Computed values

[r²SCAN] diamond cubic Si (Fd-3m), interstitial Ti, charge +1, 3 unpaired electrons: on-site force constant of Ti (in any direction) = 12.1 eV/Å²
[scalar-relativistic r2SCAN] Be–Nb pair (neutral atoms, isolated), sign convention: + for a positive Nb end, state: lowest found: dipole moment (0.1 Å apart) = 0.59 D, dipole moment (0.125 Å apart) = 0.53 D, dipole moment (0.15 Å apart) = 0.51 D, dipole moment (0.2 Å apart) = 0.53 D, dipole moment (0.25 Å apart) = 0.61 D, dipole moment (0.3 Å apart) = 0.62 D